First-principles data

Formula & Space group & System & Method & Result \\
\hline
PrPdSb & P63/mmc, no. 194 & (10-13) face & r²SCAN & surface energy σ 0.99 J/m^2 \\
SrBi2O4 & C2/m, no. 12 & (100) face & r2SCAN+rVV10 & ionization energy 4.81 eV \\
Fe9Ga7O24 & P1, no. 1 & - & r2SCAN+U & V/N 10.5 Å3/atom \\
CuCo4S8 & F-43m & (100) surface, no spin & r²SCAN & WF 5.78 eV \\
KMgAs & P4/nmm & - & r²SCAN & B0 30 GPa \\
Lu3Pd4 & R-3, no. 148 & - & r²SCAN & volumetric mass density 11.69 g/cm3; energy relative to the most stable decomposition products -7 meV per atom; cohesion energy 5.17 eV/atom; density of states at the Fermi level 0.36 per eV per atom \\
Hf(CN2)2 & Pbcn, no. 60 & - & r²SCAN & total magnetic moment per atom 0.00 Bohr magnetons per atom \\
Sr3Rh2 & Cmmm, no. 65 & - & G₀W₀@r2SCAN & hot-electron lifetime at 2 eV (G0W0) 3.4 fs; electron inelastic mean free path λ at 2 eV in the G0W0 approximation 1.2 nm; electron inelastic mean free path λ at 5 eV in the G0W0 approximation 0.4 nm; τh at 2 eV (G₀W₀) 2.4 fs; inelastic mean free path (IMFP) of 2 eV holes from G₀W₀ 0.5 nm \\
Ca2NCl & R-3m, no. 166 & temperature: 300, grain: 20 & PBEsol & PBEsol phonon thermal conductivity in the c direction at 300 K from the Boltzmann transport equation 3.59 W m-1 K-1 \\
Sc2AsSe & P63/mmc, no. 194 & - & r2SCAN+rVV10 & G 61 GPa; E 150 GPa \\
TlZnGaO4 & R3m, no. 160 & - & evGW0 & calculated band gap Eg 2.27 eV \\
CsNa2Be6(BO3)5 & C2 & - & Boltzmann equation in r2SCAN & wave-like tunneling fraction of the lattice thermal conductivity at 300 K from the Boltzmann transport equation with r2SCAN 41.88 %; κph anisotropy (most conductive over least conductive direction) at T = 300 K in r2SCAN 1.52; lattice thermal conductivity along the least conductive direction at 300 K (r2SCAN) 1.29 W m-1 K-1; average frequency-normalised phonon broadening at 300 K at the r2SCAN level 5.0 %; average lattice thermal conductivity at 300 K from the Boltzmann transport equation with r2SCAN 1.68 W m-1 K-1 \\
Hg3Te2Se & Imm2, no. 44 & - & r2SCAN+rVV10, with independent particles & 365 nm k value of the film 1.35; film refractive index at 365 nm 2.55 \\
CaGe4O9 & C2, no. 5 & - & r²SCAN & κ_lat along the a axis at 300 K from the phonon Boltzmann equation in r2SCAN 4.16 W m-1 K-1; κ_lat,b (300 K, BTE, r2SCAN) 3.13 W m-1 K-1; lattice thermal conductivity along [001] at 300 K obtained by solving the BTE with r2SCAN force constants 7.72 W m-1 K-1; thermal-conductivity-weighted median phonon mean free path at 300 K from r2SCAN BTE calculations 24.6 nm; r2SCAN-BTE orientationally averaged lattice thermal conductivity at 300 K in the isotopically pure limit 4.80 W m-1 K-1; τ_4ph⁻¹/τ_tot⁻¹ for heat-carrying modes (r2SCAN-BTE, T = 300 K) 5.3 % \\
Y4Sb3Te & Pmmm, no. 47 & - & r2SCAN+rVV10 & total magnetic moment per atom 0.00 Bohr magnetons per atom \\
Ba3CaGa3 & P63/mmc, no. 194 & (41-50) face & r²SCAN & surface energy σ 0.58 J/m^2 \\